When Ag at a substitutional site in Si (charge -1, spin 1, about C3v symmetry, nucleus: Si with 4 Si at 2.36 Å, 7.69 Å from the atom with the most spin, mean of 6 alike) is calculated with r²SCAN on HSE06 geometries (remark: the ground state is unsure), the net spin on the atom (in its Voronoi cell) is 0.015 electrons.
We ran HSE06 on an interstitial Ti atom in monoclinic HfO2 (charge +1, spin 1/2, about Ci symmetry, nucleus: Ti with 6 O at 2.02 to 2.52 Å and 2 Hf at 2.51 Å, part of the defect and with the most spin) and found that its net spin on the atom (in its Voronoi cell) is 0.697 electrons, its net s spin on the atom (in its PAW sphere) is 0.010 electrons, its net p spin on the atom (in its PAW sphere) is 0.005 electrons and its net d spin on the atom (in its PAW sphere) is 0.632 electrons.
When substitutional P on the Si site paired with a Si vacancy in 4H-SiC (#186) (4H polytype, charge 0, spin 3/2, on the hexagonal site of Si and the quasi-cubic site of Si, about Cs symmetry, nucleus: C with 3 Si at 1.83 to 1.84 Å, with the most spin) is calculated with r²SCAN on HSE06 geometries, the net spin on the atom (in its Voronoi cell) is 0.688 electrons.